Calculated properties

Within r2SCAN on HSE06 geometries, Ta on Hf's site in HfO2 in Pca21 (charge 0, spin 1/2, about C1 symmetry, nucleus: Hf with 7 O at 2.04 to 2.23 Å, 3.5 Å from the atom with the most spin) (remark: hardly checked against measurements for such a metal; the electron may be partly the host's own; the isotropic part lacks core polarization) is found to have an isotropic ¹⁷⁷Hf hyperfine coupling a of 8.76 MHz and an axial ¹⁷⁷Hf hyperfine coupling b (A∥ = a + 2b) of 0.25 MHz.